## Ta5CoRu5Pt (Imm2)
r2SCAN+rVV10 results
ΔEf: -0.4 eV atom⁻¹

## Ge3Sn2S2Te3 (R3m, no. 160)
DFT (PBEsol) results
ΔEf: -0.2 eV atom⁻¹

## PdRh5Fe2 (I4/mmm, no. 139)
MACE-MPA-0 (machine-learned potential) results
ΔEf: 0.0 eV atom⁻¹

## SnY3Mg2 (P-3m1, no. 164)
r2SCAN+rVV10 results
remark: doubtful: it includes the strain energy of another functional's geometry
ΔEf: -0.4 eV atom⁻¹

## Al2InVBa2S8 (P-42m, no. 111)
HSE06 hybrid DFT results
ΔEf: -1.5 eV atom⁻¹

## CdBiSeS (R3m)
DFT (PBEsol) results
ΔEf: -0.3 eV atom⁻¹

## VNaBr6 (F-43m, no. 216)
DFT (PBEsol) results
ΔEf: -1.0 eV atom⁻¹

## InZn7Ba2 (P-4m2, no. 115)
DFT (PBEsol) results
ΔEf: -0.2 eV atom⁻¹

## ZnPd2RuSc4 (R-3m, no. 166)
mBEEF results
ΔEf: -0.8 eV atom⁻¹

## Sc4SiGe3 (P-1), P-1 order with 25% unlike pairs
DFT (PBEsol) results
ΔEf: -0.9 eV atom⁻¹

## VFeCoPd (Pmmm)
DFT-LDA results
remark: doubtful: it includes the strain energy of another functional's geometry
ΔEf: -0.2 eV atom⁻¹

## AuGaSeTe (P-6m2)
DFT-LDA results
ΔEf: -0.1 eV atom⁻¹